Calculated properties

Q: What does r2SCAN give for the strontium arsenide (01-12) surface (R-3c)?
A: The specific surface energy is 0.51 J/m^2.

Task: estimate the r2SCAN result for tetragonal Mn2RhSn.
Answer: shear modulus of elasticity 57 GPa and modulus of elasticity in tension 148 GPa

Q: What does r2SCAN+rVV10 give for Zn3SeS2 (P31)?
A: The formation energy is -0.92 eV atom⁻¹.

Q: What does r2SCAN give for NaMoRe2O6 (P63/mcm)?
A: The ρ is 7.85 g/cm³, the ΔE vs. competing phases is 300 meV/atom, the atomisation energy per atom is 5.42 eV atom⁻¹ and the electronic DOS g(E_F) is 0.32 per eV per atom.

Q: What does r2SCAN give for Ca5Zr3Ge6SiTeO28 (P1)?
A: The ρ is 5.28 g/cm³, the ΔE vs. competing phases is 22 meV/atom and the atomisation energy per atom is 5.74 eV atom⁻¹.

Q: What does r2SCAN+U give for Li8Mn3Si4O15 (Cm)?
A: The theoretical minimum direct band gap is 2.42 eV.

Q: What does r2SCAN give for Zr2Nb6Mn9Be2 (P-6m2) (ISPIN = 1)?
A: The theoretical VBM–CBM gap is 0.00 eV.

Task: estimate the r2SCAN result for CuWO3 (R-3c).
Answer: formation energy -1.58 eV atom⁻¹

Task: estimate the r2SCANh result for YCoHfN3 (Pmmn).
Answer: volume 11.6 Å3/atom

Task: estimate the r2SCAN result for MgPdC (P42/mmc).
Answer: ρ 5.57 g/cm³, ΔE vs. competing phases 867 meV/atom, atomisation energy per atom 4.09 eV atom⁻¹ and electronic DOS g(E_F) 0.53 per eV per atom

Task: estimate the HSEsol result for Cs2AgRhCl6 (Fm-3m).
Answer: magnetic moment per atom 0.00 μB/atom

Task: estimate the r2SCAN+U result for BaCo4F12 (C2/m).
Answer: magnetic moment per atom 0.00 μB/atom

Task: estimate the r2SCAN result for SrGeO3 (Pm-3m).
Answer: magnetic moment per atom 0.00 μB/atom

Q: What does r2SCAN+rVV10 give for Zn4PF5 (I4/mcm)?
A: The formation energy is -1.85 eV atom⁻¹.

Q: What does r2SCAN give for Sr2La3Cr2Ti2N10 (I4/mmm)?
A: The ρ is 5.86 g/cm³, the ΔE vs. competing phases is 74 meV/atom, the atomisation energy per atom is 5.55 eV atom⁻¹ and the electronic DOS g(E_F) is 0.23 per eV per atom.

Task: estimate the r2SCAN+rVV10 result for PdTe4 (C2/m).
Answer: ρ 7.66 g/cm³, ΔE vs. competing phases 47 meV/atom, atomisation energy per atom 3.05 eV atom⁻¹ and electronic DOS g(E_F) 0.54 per eV per atom